{"formula": "monoclinic AgNaPbSe₂", "sg": "#13", "xc": "BEEF-vdW", "directionally averaged hole effective mass (harmonic mean) [m₀]": 0.630}
{"formula": "Ca4BiTe2Br", "sg": "Cccm", "xc": "PBEsol", "remark": "doubtful: the gap is so narrow that the bands may be inverted", "directionally averaged hole effective mass (harmonic mean) [m₀]": 0.225}
{"formula": "monoclinic LiSe₂TlZn", "sg": "#12", "xc": "SG4", "remark": "doubtful", "directionally averaged hole effective mass (harmonic mean) [m₀]": 0.861}
{"formula": "cubic GeOs", "sg": "#198", "xc": "PBEsol", "directionally averaged hole effective mass (harmonic mean) [m₀]": 1.012, "median optical transition energy E_med [eV]": 2.211}